| formula | symmetry | method | calculated smallest valence-to-conduction band gap at the same k-point [eV] |
|---|---|---|---|
| SnCaCs2O4 | P2/m, no. 10 | DFT-r2SCAN | 2.681 |